At the DFT-r2SCAN level, Rh (Fm3̄m, no. 225) (shear plane (111), shear direction [112̄], remaining stresses zero) shows a distance between the Rh-Rh neighbours that the load stretches most (at 14% shear strain) of 2.889 Å and a distance between the Rh-Rh neighbours that the load stretches most (at 17.5% shear strain) of 2.951 Å.